Formula  Space group  Case  experimental value  Functional  Result
TlCl  Pm-3m  -  formation enthalpy = -204.1 kJ/mol, or -1.058 eV/atom (298 K)  rev-vdW-DF2  ΔEf -1.11 eV per atom
LBO (LiB3O5)  Pna21  -  band gap = 7.75 eV (298 K, direct)  HSEsol  calculated minimum direct energy gap 8.29 eV
sillenite bismuth silicon oxide  -  -  -  HSEsol  calculated minimum direct energy gap 3.91 eV
2H-molybdenum(IV) selenide  -  r2SCAN+rVV10 optimized structure  band gap = 1.1 eV (n-type)  QSGW with the vertex  calculated energy gap 1.33 eV